Simulation summary

Formula  System  Theory  Remark  Electron-impact ionization rate coefficient (Maxwellian electrons, kT = 2 eV) [m³/s]  Electron-impact ionization rate coefficient (Maxwellian electrons, kT = 3 eV) [m³/s]  Electron-impact ionization rate coefficient (Maxwellian electrons, kT = 5 eV) [m³/s]  Electron-impact ionization rate coefficient (Maxwellian electrons, kT = 10 eV) [m³/s]
gaseous Fe(CO)4(CNMe)  name: tetracarbonyl(methyl isocyanide)iron  binary-encounter-Bethe (BEB) theory on G0W0 levels//ωB97X-D3(BJ)  not checked against measurements  7.4e-16  4.5e-15  2.6e-14  1.4e-13